First-principles data

With r2SCAN ΔSCF on r2SCAN+rVV10 geometries, we obtain for a Pt atom (bonded to 8 C) of intact adsorbed Pt(MeCp)Me3 on clean m-HfO2(-111) (adsorbed at an areal density of 0.76/nm²) (remark: not checked against measurements; less sure for a transition metal in a compound) a core-level Pt 4f7/2 binding-energy shift (relative to Pt bonded to 8 C in gaseous Pt(MeCp)Me3) of 0.07 eV, an initial-state part of the Pt 4f7/2 shift (relative to Pt bonded to 8 C in gaseous Pt(MeCp)Me3) of 1.08 eV and a final-state (screening) part of the Pt 4f7/2 shift (relative to Pt bonded to 8 C in gaseous Pt(MeCp)Me3) of -1.01 eV. Calculations on Al on Y's site next to interstitial O in cubic Y2O3 (Ia-3) (in its lowest form at each charge) with HSE06 (remark: not checked against measurements) yield a thermodynamic transition level ε(+2/0) relative to the valence band maximum at a hydrostatic volumetric strain of -1.5% of 0.989 eV, a thermodynamic transition level ε(+2/0) relative to the valence band maximum at a hydrostatic volumetric strain of +1.5% of 1.042 eV, an ε(+2/0) − E_VBM at -2% (001) biaxial strain, lowest-energy orientation of 1.074 eV, a thermodynamic transition level (+2/0) relative to the valence band maximum, uniaxial stress along [110] giving -1% strain, energetically preferred orientation of 1.032 eV and a thermodynamic transition level (+2/0) relative to the valence band maximum, uniaxial stress along [110] giving +1% strain, energetically preferred orientation of 1.025 eV. Calculations on an In atom (bonded to 6 O; 2.55 Å from the defect) at interstitial H (charge -1; as a hydroxyl; nearest metals In at 2.5 Å, In at 2.7 Å, In at 2.7 Å, In at 2.7 Å and In at 2.8 Å) in amorphous indium gallium oxide with an atomic In:Ga ratio of 2:1 with r2SCAN (remark: such values missed their lab check, which had only other elements; a learned potential made the glass; metals trap two of the electrons, and in HSE06 such forms are almost never as stable as charge +1; includes a lasting rearrangement of the glass) yield a ¹¹⁵In nuclear quadrupole coupling constant (C_Q) of -158 MHz and an asymmetry parameter η of the electric field gradient tensor of 0.59. With rev-vdW-DF2, we obtain for N2O on Ir(111) with 1.9 hfac nm⁻² preadsorbed (1.61 nm² cell, hfac: hexafluoroacetylacetonate) a Bader charge on the adsorbate (net) of -0.64 e, a work function shift upon adsorption of 0.08 eV and an upper end of the adsorbate's harmonic vibrational spectrum of 1532 1/cm. With PBEsol on HSE06 geometries, we obtain for a Zn atom occupying a Sn lattice site complexed with a N atom occupying an O lattice site in tetragonal rutile SnO2 (charge -2, spin 1/2, about C2v symmetry, nucleus: O with 2 Sn at 1.98 to 2.00 Å and 1 Zn at 2.14 Å, 2.95 Å from the atom with the most spin, mean of 4 alike) (remark: the sign means little, as η is near 1) a C_Q(¹⁷O) of 5.74 MHz. Calculations on ScCp3 adsorbed on Al/Sc-terminated Al3Sc(111) precovered with 10.3 Sc per nm² (2.03 nm² surface supercell) with RPBE//rev-vdW-DF2 (remark: the same calculation in rev-vdW-DF2 missed its lab check on clean surfaces; an adsorbed state may be short-lived; it may split as it lands; it binds differently on the clean surface) yield an E_ads − E_ads(clean surface), positive if weaker of -0.57 eV. With PBEsol, we obtain for the band of the S-H stretch of SH bonded to Hf (one mode per cell) at the reacting site after the step O-Hf(OMe)3* + H2S → O-Hf(OMe)2(SH)* + MeOH (earlier: Hf(OMe)4 monomer binds at O-H and loses OMe as MeOH) on α-cristobalite SiO2(101) surface with 4.9 single silanol groups per nm² (1.6 nm² supercell) (remark: not checked against measurements; the product may have lower forms; rough, from few k-points) an IR band intensity per simulation cell (sum over both field directions parallel to the surface) of 1.0 km/mol. Calculations on the elementary step Si3H8* → SiH3SiH2SiH2* + H* on CoSi(100) (Co/Si termination, CO precoverage 3.4 nm⁻²) (1.17 nm² surface supercell) with r2SCAN+rVV10//rev-vdW-DF2 (remark: the same calculation in rev-vdW-DF2 missed its lab check on clean surfaces' barriers; an adsorbate has partly split; the slab's lower magnetic state isn't used) yield a reverse barrier height, E_b,rev, from products at infinite separation on the surface of 1.02 eV.